First-principles data

ωB97M-V//ωB97X-D3(BJ) run on gaseous GaCl2(PH3), name: dichloro(phosphine)gallium finished: Ga 4s weight in the excess-electron MO of the fragmented anion = 43 %, Cl 3p weight in the excess-electron MO of the fragmented anion = 38 %, Ga 4p weight in the excess-electron MO of the fragmented anion = 14 %, spatial extent (rms radius) of the excess-electron orbital in the fragmented anion = 2.1 Å
ωB97M-V//ωB97X-D3(BJ) run on gaseous GaCl2(NH3), name: amminedichlorogallium finished: Ga 4s weight in the excess-electron MO of the fragmented anion = 42 %, Cl 3p weight in the excess-electron MO of the fragmented anion = 40 %, Ga 4p weight in the excess-electron MO of the fragmented anion = 14 %, excess-electron orbital weight outside the occupied shells of the isolated atoms (dissociated anion) = 4 %, spatial extent (rms radius) of the excess-electron orbital in the fragmented anion = 2.1 Å